r2SCAN+rVV10 gives one CH4 molecule in Si30C10O55H30 model of organosilicate glass (SiCOH) with a methyl-to-silicon ratio of 1:3 (site of lowest insertion energy in one supercell, nearest atom of the unperturbed glass 2.38 Å from its center, tightest contact H–H 2.27 Å, thermal motion neglected) (remark: the glass is a bond-switching model) a 13th largest harmonic wavenumber of the guest species with the host immobilized of 100 cm-1.

ωB97X-D3(BJ) predicts that the reaction of AlF3 with SiH4 to form Al(SiH3)F2 and HF in the gas phase has a length of the newly formed Al–Si bond in the first product of 2.42 Å, a Mayer bond order (MBO) of the newly formed Al–Si bond in the first product of 0.97, an Al Hirshfeld charge (first product) of 0.62 e, a r_H–F (new bond in product 2) of 0.93 Å and a Mayer bond order (MBO) of the newly formed H–F bond in the second product of 0.97.

RPBE on rescaled r2SCAN geometries predicts that a free-standing (10-10) slab, 0.7 nm thick, of ruthenium (Ru) (#194) (atomic layers: 6, termination: Ru on both faces, cut 0.78 Å above the adjacent layer, top-face adsorbate: ordered F, 8.7 at./nm², temperature: 300 K, transport direction: [0001]) (remark: not checked against measurements; functionals differ widely on its moments) has a ballistic conductance per unit width of 8.29 G₀/nm, a ballistic conductance normalised to cross-sectional area of 0.904 ×10¹⁵ S/m², a ballistic conductance per unit area relative to bulk of 0.548, a CRTA conductivity divided by the bulk value at identical τ of 0.232, a majority-spin ballistic conductance fraction G_maj/(G_maj + G_min) of 53 % and a ballistic conductance relative to the clean film along the same crystal direction of 0.680.

DD-PBE0 on HSE06 geometries gives the F-O pair (F_{C}–O_{i}) in 4H-silicon carbide (4H polytype, charge 0, spin 1/2, on the quasi-cubic site of C, about Cs symmetry, nucleus: C with 4 Si at 1.87 to 1.89 Å, 4.54 Å from the atom with the most spin, mean of 2 alike) (remark: probably depends on the cell's size) an A_iso(¹³C) of 16.7 MHz, a ¹³C anisotropic hyperfine parameter b (A∥ = a + 2b) of 0.43 MHz and a Voronoi atomic spin population ρ of 0.007 electrons.

r2SCAN meta-GGA predicts that a Ga atom (bonded to 4 O; 3.44 Å from the defect) at interstitial H (charge +1; as a hydroxyl; nearest metals Ga at 2.3 Å, Ga at 2.4 Å, Ga at 2.5 Å, Ga at 2.5 Å and Ga at 3.1 Å) in amorphous GaZnO_x (Ga/Zn = 5/1) (remark: not checked against measurements; a learned potential made the glass; without the cell's charged background, about 0.2 eV higher per unit of positive charge; with the core hole its sign may differ) has a Ga 1s BE shift (initial state only) vs. mean Ga BE of the defect-free film of 0.02 eV and an initial-state ΔBE(Ga 1s) vs. the same atom without the defect of 0.18 eV.

ωB97M-V//ωB97X-D3(BJ) predicts that the gas-phase dissociation LaMe2⁺ → LaMe⁺ + CH3 (remark: not checked against measurements) has a reaction energy for dissociation at 0 K of 2.76 eV.

rev-vdW-DF2//r2SCAN+rVV10 predicts that MoCl5 adsorbed on a full inhibitor layer of butyl(dimethylamino)dimethylsilane (bound by SiMe2(nBu)(NMe2) → SiC8H20N* + ½ H2; 2.0 per nm²), less one molecule per cell, on pristine Mo(110) (1.54 nm² supercell) (remark: not checked against measurements) has a molecular adsorption energy (negative if bound) of -6.25 eV.

a mean-field microkinetic model on r2SCAN+rVV10//rev-vdW-DF2 (worse than guessing on published processes) predicts that thermal ALD of CoSi on Co/Si-terminated CoSi(100) from Co(acac)3, then SiCl4, then H2 (doses: 10 Pa for 2 s then 100 Pa for 10 s then 100 Pa for 10 s, with 5 s purges, acac: acetylacetonate) (remark: this model missed its lab check; the model has no sink for the precursor's carbon, so any that stays limits growth; no sign that the precursor is stable; some by-products' volatility is assumed; the slab's lower magnetic state isn't used) has an upper temperature limit of the ALD window (scanned from 50 to 400 °C) of 400 °C.